formula, space group, method, CuBr–CuCl mixing energy (F-43m endmembers as reference) [meV atom⁻¹]
tetragonal ordered CuBr0.5Cl0.5, #115, PET-OMAD-S (machine-learned potential), 3.211